Calculated properties

C8H18N4O6 (P2_1/c, monoclinic), pressurized to 1 GPa | r²SCAN+D3(BJ) (remark: doubtful) | m_e* 4.56 m_0
CH3F (P2_1/c, monoclinic) | rMS-RPBEl | m_e* 1.11 m_0